- β-Ga2O3 (C2/m) with Nb on 2.5% of the Ga sites (9.5×10²⁰ cm⁻³), periodic array of neutral dopants, site beside 6 O, at the undoped r2SCAN lattice, site symmetry m, no spin-orbit coupling: DFT-r2SCAN (remark: not checked against measurements; dopant states pin the Fermi level, so the carrier count is an estimate) dopant-induced energy shift of the lowest level arising from conduction-band-edge splitting in the majority-spin channel -0.131 eV, spectral weight of the lowest CBM-derived majority-spin level 12 %, doping-induced shift of the second-lowest majority-spin CBM sublevel 0.063 eV, spectral weight of the second-lowest level into which the conduction band edge splits (majority spin) 85 %
- Al-doped 3C-SiC (F-43m) with 6.25% of the C sites substituted (3.0×10²¹ cm⁻³), periodic array of neutral dopants, at the undoped r2SCAN lattice, no spin-orbit coupling: TASK on r2SCAN geometries (remark: not checked against measurements; its carriers are neither clearly free nor bound) ΔE on doping of the lowest split CBM level (minority spin) -0.291 eV, spectral wt. (lowest CB-edge sublevel, minority spin) 27 %, doping-induced conduction-band-edge shift ΔE$_c$ for the second-lowest split component (minority spin) 0.180 eV, minority-spin spectral weight of the second-lowest level of the split conduction band edge 66 %